DFT results

| Compound | Space group | System | measured | Method | Remark | Result |
|---|---|---|---|---|---|---|
| AgRhGeS4 | Imma | - | - | HSE06 | - | calculated widest gap near the Fermi level 1.568 eV; calculated gap between filled and empty levels 1.568 eV |
| Ba2TiO4 | P21/c | - | - | GGA-PBEsol | - | calculated widest gap near the Fermi level 4.241 eV; calculated gap between filled and empty levels 4.241 eV |
| Ag2ZnSiO4 | Pc | Pb_{Si}, 1 out of 4 | - | DD-PBE0 | doubtful | calculated widest gap near the Fermi level 1.857 eV |
| Pb3O4 | Pbam | - | Pb3O4 (red lead, P42/mbc): band gap = 2.14 eV | B3PW91 | - | calculated widest gap near the Fermi level 2.282 eV; calculated gap between filled and empty levels 2.282 eV |
| In6Te2Se3S | P3m1 | Sn_{In} (site 6 of 6), 1 out of 18 | - | PBE0 | doubtful: the k-mesh, or the interpolation on it, may be too coarse | calculated widest gap near the Fermi level 0.967 eV; net spin moment of the cell 1 μB; largest spin moment on one atom 0.153 μB |
| BaCoSe2O8 | R-3 | neutral F_{i}, cell size N_atoms = 36 | - | r²SCAN+rVV10 | - | calculated widest gap near the Fermi level 1.439 eV; calculated gap between filled and empty levels 0.000 eV |
| RbAgO2 | C2/c | - | - | r²SCAN | - | calculated widest gap near the Fermi level 1.588 eV; calculated gap between filled and empty levels 1.588 eV |
| Al6BP7 | R3m | neutral P vacancy (site 4 of 7), 56-atom cell | - | HSE06 | doubtful | calculated widest gap near the Fermi level 0.674 eV; net spin moment of the cell 0.500 μB; largest spin moment on one atom 0.048 μB |
| Ge5Si7 | P-4m2 | - | - | evGW@r²SCAN | - | calculated widest gap near the Fermi level 0.861 eV; calculated gap between filled and empty levels 0.861 eV |
| CaLaAgSe3 | Cmcm | neutral Ag_{La}, cell size N_atoms = 36 | - | HSE06 | doubtful: the cell's symmetry or starting geometry may have kept it from a lower structure | calculated widest gap near the Fermi level 1.305 eV; calculated gap between filled and empty levels 0.571 eV |
| rock-salt gallium mononitride | Fm-3m | Al_{Ga}, doped with 12.5% aluminum | undoped GaN (hexagonal, P63mc): band gap = 3.45 eV | AM05 | - | calculated widest gap near the Fermi level 0.796 eV; calculated gap between filled and empty levels 0.796 eV |
| Cs2TlTiCl6 | Fm-3m | Zr_{Ti}, 1 out of 4 | - | CAM-B3LYP | doubtful | calculated widest gap near the Fermi level 3.224 eV |
| InBN2 | I-42d | - | - | HSE06 | - | calculated widest gap near the Fermi level 3.051 eV; calculated gap between filled and empty levels 3.051 eV |
| SnGeO4 | Pmmm | - | - | HSE06 | - | calculated widest gap near the Fermi level 2.804 eV; calculated gap between filled and empty levels 2.804 eV |
| Mg4Zn4S5Te3 | P3m1 | Br substituting for S (site 3 of 5), 1 in 15 | - | MVS | doubtful | calculated widest gap near the Fermi level 1.196 eV |
| RhSbSe | P213 | Pb_{Sb}, 1 out of 16 | - | HSE06 | - | calculated widest gap near the Fermi level 0.992 eV; calculated gap between filled and empty levels 0.000 eV |